Simulation summary

CCSD(T)//ωB97M-V predicts that the gas-phase reaction WOBr4 + NH3 → WOBr3(NH2) + HBr (remark: not checked against measurements; the barrier from the reactants' complex may be much higher) has an enthalpy of activation at 298 K (one step, relative to separated reactants) of 59.6 kJ mol⁻¹.

LAK predicts that tetragonal LiPdH [P4/mmm] (r2SCAN-relaxed structure) has a ballistic conductance per unit area across the (001) plane of 0.482 ×10¹⁵ S/m², a ballistic conductance per unit area across the (100) plane of 0.542 ×10¹⁵ S/m², a ballistic conductance per unit area across the (110) plane of 0.458 ×10¹⁵ S/m², a ballistic conductance per unit area across the (101) plane of 0.541 ×10¹⁵ S/m² and a ballistic conductance per unit area across the (111) plane of 0.492 ×10¹⁵ S/m².